Simulation summary

crystal, space group, case, functional, remark, result, experiment
BiSbSe3, R3m, -, PBEsol+D3, -, G_Hill 30.75 GPa; E_Hill 77.11 GPa; C11 102.2 GPa; C12 28.33 GPa; C13 36.81 GPa; C33 67.16 GPa, -
InAl2GaAs3Sb, P1, "58% unlike-species pairs, P1 ordering", r2SCAN, -, ρ_calc 4.720 g/cm3; mean NN distance 2.499 Å; lattice parameter along the a axis 7.235 Å; b lattice parameter 8.340 Å; cell parameter along the c axis 8.348 Å, -
Ge2SbAlTe5, P3m1, external pressure of 1.5 GPa, rVV10, -, lattice parameter along the a axis 4.217 Å; cell parameter along the c axis 16.83 Å; ρ_calc 5.972 g/cm3; mean NN distance 2.925 Å; minimum first-shell coordination distance d_min of Al 2.816 Å; longest center-to-vertex distance in the Al coordination polyhedron 2.969 Å, -
Zr4CN3, Pm-3m, -, PET-OMat-S (machine-learned potential), -, formation energy -1.62 eV per atom, -
In3Al2NP4, R3m, -, PBEsol, -, calculated VBM–CBM gap 0.00 eV, -
Sb4S3Te3, -, "2D form, +2% equibiaxial in-plane strain", HSEsol, -, calculated smallest direct gap 1.356 eV, -
MnNiCl4, Cmmm, -, PW91, -, total magnetic moment per atom 0.50 μB per atom, -
MnCoB2, Pmn2_1, uniaxial strain ε = +1.6% along [100], MS2, -, mean density of states in a window of roughly ±0.2 eV centred on EF 0.433 states/eV per atom; spin polarisation near the Fermi level -44.84 %; maximum spin magnetic moment on a single atom 1.898 μ_B, -
BiNbSe4, Cmmm, -, AM05, -, D(EF) 0.248 states/eV per atom, -
SnGe, P6_3/mmc, -, RPBE, doubtful: it relaxed to a cell whose proportions differ from the given one's by over 8%, volume per atom 25.9 Å^3/atom, -
low-temperature monoclinic caesium dihydrogen phosphate, -, -, PBE, -, lowest zone-center optical phonon frequency (negative if imaginary) 16.18 cm-1; average electronic part of the relative permittivity 2.328; directionally averaged long-wavelength refractive index 1.526, "CsH2PO4 (P21/m): refractive index = 1.508 (at 589 nm, least principal value, optical microscopy)"
NbMoCo2Si2, Pmn2_1, -, MACE-MPA-0 (machine-learned potential), -, formation energy -0.62 eV per atom, -